DFT results

r2SCAN+rVV10 gives the band of the umbrella of CH3 bonded to N (mixed with the antisymmetric deformation of CH3 bonded to N; 7 modes per cell) at the reacting site after the step Hf(NMe2)4 → Hf(NMe2)3* + NMe2* on clean Ru(0001) (simulation cell of 1.0 nm²) (remark: such values missed their lab check in r2SCAN+rVV10; the product may have lower forms) an intensity-weighted band center in the harmonic approximation of 1438 1/cm and a harmonic vibrational frequency upon H-to-D isotopic substitution of 1081 1/cm.
RPBE gives a single Cu adatom on Mo(110) with Mg in a quarter of its top layer (remark: not checked against measurements; the added element's arrangement is assumed) an adatom migration barrier for hopping in the most favourable direction of 0.584 eV.
LAK on r2SCAN geometries predicts that an O atom (neighbours Ga at 1.77 Å (which has 4 O), Ga at 1.80 Å (4 O); 2.2 Å from the defect) at an O vacancy (charge +2; the missing O was bonded to 1 In and 2 Ga; nearest metals Ga at 2.0 Å, In at 2.4 Å, Ga at 2.5 Å, Ga at 3.4 Å and Ga at 3.7 Å) in indium gallium oxide (amorphous, 1 In per 5 Ga) (remark: such values missed their lab check; a learned potential made the glass; the structure isn't a minimum in HSE06; includes a lasting rearrangement of the glass) has a nuclear quadrupole coupling constant C_Q of ¹⁷O of -6.60 MHz and a quadrupolar asymmetry of 0.71.
ωB97M-V//ωB97X-D3(BJ) predicts that the gas-phase dissociation SeCl(SH)⁻ → SeCl⁻ + SH (remark: not checked against measurements) has a dissociation energy at 0 K of 1.77 eV.
harmonic transition-state theory on optB88-vdW//rev-vdW-DF2 gives the reaction between adsorbed acetylacetonate and adsorbed atomic oxygen forming CH3C(O)CHC(CH2)O* and OH* on Cu(111) (acac: acetylacetonate) (remark: the same calculation in rev-vdW-DF2 missed its lab check on barriers) a log10 of the reverse reaction rate per site in s⁻¹ at unit coverages and 300 °C of 8.8.
PBEsol gives Cu cluster with 6 atoms on Pt(111) (lowest-energy isomer identified, without surface reaction) (remark: the same calculation in r2SCAN+rVV10 missed its lab check) a −E_form per atom of the adsorbed cluster, relative to isolated adatoms (positive = stable) of 0.29 eV, an energy required to detach a single atom from the cluster onto the bare surface as an isolated adatom of 0.41 eV, a formation energy per atom with respect to bulk metal of 0.19 eV, an average binding energy per atom of the supported cluster, free-atom reference (positive = bound) of 3.88 eV, a dissociation energy into adsorbed 4-atom and 2-atom clusters of 0.70 eV and a dissociation energy into adsorbed 3-atom and 3-atom clusters of 0.62 eV.
ωB97X-D3(BJ) predicts that gaseous SnHEt3⁻ (doublet, anion of: triethylhydridotin) (remark: the ion is at best metastable) has a zero point energy (ZPE) of 5.372 eV.
r2SCAN gives an In atom (neighbours O at 2.06, 2.12, 2.16, 2.18 and 2.29 Å; nearest metal In at 3.07 Å; 2.04 Å from the defect) with the most spin in its sphere at an O vacancy (charge +1; the missing O was bonded to 3 In and 1 Zn; nearest metals In at 2.0 Å, Zn at 2.1 Å, In at 2.3 Å, In at 2.3 Å and In at 3.7 Å) in amorphous mixed oxide of indium, gallium and zinc in the atomic proportions 2:1:1 (remark: a learned potential made the glass; it may ionize in a larger cell; this form is never the stable one in HSE06) a s contribution to the local spin moment in the PAW sphere of 0.042 electrons, a p-orbital spin population in the atom's PAW sphere of 0.029 electrons and a local d spin magnetization in the PAW sphere of 0.008 electrons.